Calculated properties

According to r2SCAN+rVV10, β-lead(II) oxide (+3.6% biaxial strain in the (100) plane, other dimensions held) has a hole mass (harmonic mean over directions) of 7.025 m_e, an energy relative to the unstrained cell of 14.11 meV/atom and a mean in-plane stress, positive in tension of 3.240 GPa.
At the rVV10 level, C5H13N3O3 (P-1) (-1% biaxial strain in the (001) plane) (remark: doubtful: the cell isn't fully relaxed) shows a hole mass (harmonic mean over directions) of 7.947 m_e, an energy relative to the unstrained cell of 0.282 meV/atom and a mean in-plane stress, positive in tension of -0.467 GPa.
According to DFT (PBEsol), 36H-silicon carbide (+2.25% shear strain between [0001] and [11-20]) (remark: doubtful: the result may have an error that comes from the set-up or the analysis) has a hole mass (harmonic mean over directions) of 1.149 m_e. Measurements on unstrained SiC (phase not stated) find a hole mass of 1 m_e.
At the DFT (LDA) level, carbon dioxide (CO2) (P4_2/mnm) (remark: doubtful) shows a hole mass (harmonic mean over directions) of 2.658 m_e.
According to r2SCAN+D3(BJ), C18H10Cl2As2 (P21/c) (remark: doubtful) has a hole mass (harmonic mean over directions) of 4.326 m_e.
At the DFT (PBEsol) level, Cs2Rb2HgSb2 (R-3m) (-2% biaxial strain in the (0001) plane) shows a hole mass (harmonic mean over directions) of 1.065 m_e, an energy relative to the unstrained cell of 3.056 meV/atom and a mean in-plane stress, positive in tension of -0.485 GPa.
At the DFT (PBEsol) level, ordered Sc0.625Ga0.375N (P2/m) shows a hole mass (harmonic mean over directions) of 0.504 m_e.
According to DFT (r2SCAN), sulfur (S) (C2/c) (+1.5% shear strain between [010] and [001]) (remark: doubtful) has a hole mass (harmonic mean over directions) of 0.605 m_e.
According to DFT (PBEsol), strontium aluminate (SrAl2O4) (P2_1) (-1.5% biaxial strain in the (100) plane, other dimensions held) (remark: doubtful) has a hole mass (harmonic mean over directions) of 7.088 m_e.
At the DFT (PBEsol) level, Ag2ZnSiS4 (I-4) (-1.5% biaxial strain in the (001) plane) shows a hole mass (harmonic mean over directions) of 0.968 m_e, an energy relative to the unstrained cell of 2.093 meV/atom and a mean in-plane stress, positive in tension of -1.077 GPa.
At the DFT (PBEsol) level, TiGeO4 (I4_1/amd) (remark: doubtful) shows a hole mass (harmonic mean over directions) of 1.406 m_e.
At the HSE06+D3(BJ) level, C16H16N2S4 (P-1) (remark: doubtful) shows a hole mass (harmonic mean over directions) of 4.788 m_e.
At the DFT (r2SCAN) level, SrCaGeO4 (Cmcm) (remark: doubtful) shows a hole mass (harmonic mean over directions) of 1.337 m_e.
At the LAK level, RbK4CuAs2 (R-3m) (remark: doubtful) shows a hole mass (harmonic mean over directions) of 1.190 m_e.
According to DFT (PBEsol), MgZn3Hg2S2Se4 (Cm) has a hole mass (harmonic mean over directions) of 0.179 m_e.
At the DFT (PBEsol) level, In7Te10 (R32) (at 1.5 GPa) shows a hole mass (harmonic mean over directions) of 1.321 m_e.
According to vdW-DF3-opt2, ordered AgAlSe0.5S1.5 (C2/m) has a hole mass (harmonic mean over directions) of 1.018 m_e.
According to TM, PtTe2O8 (C2/m) (remark: doubtful) has a hole mass (harmonic mean over directions) of 3.446 m_e.
According to SCAN+rVV10, beta-cristobalite SiO2 (I-42d) (+1.2% biaxial strain in the (100) plane) has a hole mass (harmonic mean over directions) of 3.241 m_e, an energy relative to the unstrained cell of 1.110 meV/atom and a mean in-plane stress, positive in tension of 1.315 GPa.
At the DFT (r2SCAN) level, ordered NaZn0.5Cd0.5As (P-4m2) shows a hole mass (harmonic mean over directions) of 0.162 m_e.
At the r2SCAN+rVV10 level, Cu2MnHfS4 (I-42m) (-1% biaxial strain in the (010) plane) shows a hole mass (harmonic mean over directions) of 1.417 m_e and a largest spin moment on one atom of 4.321 μB.
According to r2SCAN+D3(BJ), I2Br (C2) (remark: doubtful) has a hole mass (harmonic mean over directions) of 0.965 m_e.
At the DFT (PBEsol) level, zinc-blende cadmium selenide (+0.8% biaxial strain in the (110) plane) shows a hole mass (harmonic mean over directions) of 0.137 m_e, an energy relative to the unstrained cell of 0.770 meV/atom and a mean in-plane stress, positive in tension of 0.629 GPa. Measurements on unstrained CdSe (P63mc) find a hole mass of 0.6 m_e.
According to DFT (r2SCAN), BaRhSbO6 (P-31c) has a hole mass (harmonic mean over directions) of 2.433 m_e and a largest spin moment on one atom of 1.093 μB.